{"formula": "Ba₃InHf₂O₉", "sg": "P3̄m1", "xc": "DFT-r2SCAN", "bulk modulus [GPa]": 145}
{"formula": "Hf3Co", "sg": "Cmcm", "xc": "DFT-r2SCAN", "bulk modulus [GPa]": 118}
{"formula": "La₃FeZn", "sg": "C2/m", "xc": "DFT-r2SCAN", "bulk modulus [GPa]": 32}
{"formula": "antiperovskite Ba₃SnO", "xc": "r2SCAN+rVV10", "bulk modulus [GPa]": 43}
{"formula": "CsY5S8", "sg": "C2/m", "xc": "r2SCAN+rVV10", "bulk modulus [GPa]": 44}
{"formula": "CsCl-type ThBi", "xc": "r2SCAN+rVV10", "bulk modulus [GPa]": 76}
{"formula": "CuMoF6", "sg": "P-1", "xc": "r2SCAN+U", "bulk modulus [GPa]": 31}
{"formula": "C₇H₇KO₆S", "sg": "P1̄", "xc": "r2SCAN+rVV10", "bulk modulus [GPa]": 19}
{"formula": "UN", "sg": "R3̄m", "lab value": "UN (Fm-3m): bulk modulus = 203 GPa", "xc": "DFT-r2SCAN", "bulk modulus [GPa]": 189}
{"formula": "Ag₂ZnF₄", "sg": "Pbam", "xc": "DFT-r2SCAN", "bulk modulus [GPa]": 69}
{"formula": "YIrAl", "sg": "Pnma", "xc": "DFT-r2SCAN", "bulk modulus [GPa]": 130}
{"formula": "NiCuZn2", "sg": "P4/mmm", "xc": "DFT-r2SCAN", "bulk modulus [GPa]": 149}
{"formula": "Th₃Si₂", "sg": "P4/mbm", "xc": "DFT-r2SCAN", "bulk modulus [GPa]": 92}
{"formula": "BaMgMo₂O₈", "sg": "P3̄m1", "xc": "DFT-r2SCAN", "bulk modulus [GPa]": 61}
{"formula": "CoNi", "sg": "P3̄m1", "xc": "DFT-r2SCAN", "bulk modulus [GPa]": 220}
{"formula": "C₆H₄HgN₄S₂", "sg": "C2/c", "xc": "r2SCAN+rVV10", "bulk modulus [GPa]": 15}
{"formula": "Sc₃Rh₄Bi", "sg": "R3̄m", "xc": "DFT-r2SCAN", "bulk modulus [GPa]": 140}
{"formula": "C₂₁H₁₃CdNO₄", "sg": "P1̄", "xc": "r2SCAN+rVV10", "bulk modulus [GPa]": 21}
{"formula": "K₂GeSe₄", "sg": "P2₁/c", "xc": "r2SCAN+rVV10", "bulk modulus [GPa]": 18}
{"formula": "Ta₆MnSn₂", "sg": "P6̄2m", "xc": "DFT-r2SCAN", "bulk modulus [GPa]": 182}
{"formula": "CrB-type ScGa", "xc": "DFT-r2SCAN", "bulk modulus [GPa]": 83}
{"formula": "pyrite-type RhO₂", "xc": "DFT-r2SCAN", "bulk modulus [GPa]": 286}
{"formula": "Sr₃MnHf₂O₉", "sg": "P3̄m1", "xc": "r2SCAN+U", "bulk modulus [GPa]": 177}
{"formula": "ordered Hf₀.₅Zr₂.₅Al", "sg": "Pbam", "xc": "DFT-r2SCAN", "bulk modulus [GPa]": 104}